Computed values

Crystal & Symmetry & Functional & Remark & Result \\
\hline
Br$_{8}$PmTa & P$\bar{1}$, #2 & DFT (r2SCAN) & 4f moments left out & net magnetic moment 0.00 μB/atom \\
Bi$_{2}$O$_{12}$S$_{3}$ & C2/c, #15 & r2SCAN+rVV10 & - & net magnetic moment 0.00 μB/atom \\
Hg$_{4}$O$_{4}$Si & P1, #1 & r2SCAN+rVV10 & - & volume 17.3 Å³/atom \\
Mo$_{3}$S$_{4}$ & R$\bar{3}$, #148 & r2SCAN+rVV10 & - & shear modulus 31.5 GPa; Young's modulus 83.2 GPa \\